Within HSE06 on r²SCAN+rVV10 geometries, a free-standing (110) slab of cubic (Fm-3m) HfO2 with 7 cation layers (clean surface, symmetry-constrained) (remark: not checked against measurements; keeps its phase only while its symmetry is held; the k-mesh can miss a band edge) is found to have an electron affinity from the bulk CBM, averaged over both surfaces of 0.88 eV.